[r2SCAN meta-GGA] S at the (221)[11̄0] Σ9 STGB of bcc Mo, number of solute atoms per unit GB area = 1.12 nm⁻² (remark: this method missed its lab check): ΔE_seg of the lowest-energy segregation site vs. the most stable bulk Mo site (negative = favourable) = -2.70 eV